| Crystal | Space group | System | Functional | Remark | Conduction band minimum below the vacuum level [eV] | experiment |
|---|---|---|---|---|---|---|
| Cu₂InAlS₄ | I4̄, tetragonal | (101) slab, Cu termination above S and Cu, from the bulk band edges | r2SCAN | - | 4.19 | - |
| rubidium nickel tribromide | P6₃/mmc, hexagonal | (213̄0) slab, half a plane of Br termination above Br (out of RbBr), Rb (out of RbBr), half a plane of Br, 2 Ni, 2 Br, RbBr, RbBr, 2 Br and 2 Ni, from the bulk band edges | HSE06 | - | 3.46 | - |
| CeB2O4Cl | P-1 | (010) surface, ending in Cl over Ce, O and O, from the bulk band edges | r²SCAN+U | - | 3.83 | - |
| CsCuUSe₃ | Cmcm, orthorhombic | (010) slab, Cs termination above 2 Se, from the bulk band edges | HSE06 | - | 1.08 | - |
| SiSeS | Ima2, orthorhombic | (010) slab, Se termination above S, from the bulk band edges | HSE06 | - | 3.25 | - |
| Zn₂SnGeN₄ | Pmn2₁, orthorhombic | (120) slab, ZnN termination above Sn, N and ZnN, from the bulk band edges | r2SCAN | - | 4.14 | - |
| Sr₆Bi₂AsP | P2₁/c, monoclinic | (010) slab, 2 Sr termination above Bi, from the bulk band edges | r²SCAN+rVV10 | - | 1.54 | - |
| In₃AlO₆ | R3̄, rhombohedral | (101̄1) slab, half a plane of In termination above O and InO₂, from the bulk band edges | r2SCAN | - | 4.42 | - |
| C₅H₉Cl₅MoNO₂ | P2₁, monoclinic | (100) slab, H termination above H, half a plane of H, 2 C, half a plane of H, OH and Cl, from the bulk band edges | HSE06 | - | 3.34 | - |
| CuGaTeSe | I2₁2₁2₁, orthorhombic | (101) slab, Cu termination above Se, from the bulk band edges | r²SCAN+rVV10 | - | 4.36 | - |
| CsTmCdTe₃ | Cmcm, orthorhombic | (011) slab, Cd termination above Te, from the bulk band edges | HSE06 | 4f levels left out | 2.76 | - |
| Cu₂MgSiS₄ | I4̄2m, tetragonal | (103) slab, S termination above Si, from the bulk band edges | r2SCAN | - | 3.36 | - |
| barium calcium tungstate | I4/m, tetragonal | (101) slab, half a plane of Ca termination above BaO, from the bulk band edges | HSE06 | - | -0.21 | - |
| LaY₇O₁₂ | C2/c, monoclinic | (110) slab, YO₂ termination above Y₂O₂, YO₂ and O, from the bulk band edges | HSE06 | - | 0.18 | - |
| BiRuO4 | C2/c | (11-1) surface, ending in O over half a plane of Bi and O, from the bulk band edges | HSE06 | - | 4.48 | - |
| BaAgTeF | P4/nmm | (102) surface, ending in AgF over Te, from the bulk band edges | HSE06 | - | 1.89 | - |
| potassium perbromate | Pnma, orthorhombic | (001) slab, O termination above O and K, from the bulk band edges | r2SCAN | - | 4.05 | - |
| Ti6Ga2O | Fm-3m | (111) surface, ending in Ti3Ga over Ti3Ga, from the bulk band edges | r2SCAN | - | 4.34 | - |
| LaMoO₄ | Cmcm, orthorhombic | (110) slab, 2 O termination above Mo, from the bulk band edges | r²SCAN+U | - | 3.71 | - |
| merwinite (tricalcium magnesium disilicate) | - | (001) slab, O (out of CaO₂) termination above CaO (out of CaO₂), Si, SiO₂, Ca, CaO₃, O, Mg, Mg, O, CaO₃, Ca, SiO₂, Si, CaO₂, CaO₂ and Si, from the bulk band edges | r2SCAN | - | 0.39 | - |
| Zn₃BeS₄ | I4̄2m, tetragonal | (102) slab, S termination above Zn₃BeS₂, from the bulk band edges | r2SCAN | - | 3.04 | - |
| ullmannite-type IrSbSe | P2₁3, cubic | (110) slab, Se termination above Ir₂SbSe, from the bulk band edges | r2SCAN | - | 3.85 | - |
| chalcopyrite zinc germanium arsenide | - | (110) slab, ZnGeAs₂ termination above ZnGeAs₂, from the bulk band edges | HSE06 | - | 4.18 | ZnGeAs2 (chalcopyrite, I-42d): electron affinity = 4.2 eV |
| monoclinic Y₂MoO₆ | - | (010) slab, 2 O termination above 2 O, 2 O and Y, from the bulk band edges | HSE06 | - | 4.42 | - |
| LiTbSe₂ | R3̄m, rhombohedral | (101̄4) slab, LiTbSe₂ termination above LiTbSe₂, from the bulk band edges | HSE06 | 4f levels left out | 3.17 | - |
| Cs₂MgCl₄ | Pnma, orthorhombic | (101) slab, 2 Cl termination above Cs and Cl, from the bulk band edges | r²SCAN+rVV10 | - | 1.33 | - |
| K₂TeOF₄ | Cmcm, orthorhombic | (010) slab, K termination above TeF₄, from the bulk band edges | r2SCAN | - | 0.36 | - |
| Y3Au3Sb4 | I-43d | (100) surface, ending in YAu over 2 Sb, from the bulk band edges | r2SCAN | - | 4.18 | - |
| Rb₂In₃ | I4/mmm, tetragonal | (110) slab, In termination above RbIn, from the bulk band edges | r2SCAN | - | 2.97 | - |
| barium borophosphate | P3₁21, trigonal | (101̄0) slab, half a plane of O termination above half a plane of O and BaP, from the bulk band edges | r2SCAN | - | 0.77 | - |
| lithium dihydrogen phosphite | Pna2₁, orthorhombic | (010) slab, H termination above H (out of Li₂H₂), PO, O, O, H, Li₂H (out of Li₂H₂) and O, from the bulk band edges | r2SCAN | - | -0.92 | - |
| BaNi₃V₂O₈(OH)₂ | R3̄m, rhombohedral | (0001) slab, half a plane of BaO₂ termination above H, from the bulk band edges | HSE06 | - | 2.05 | - |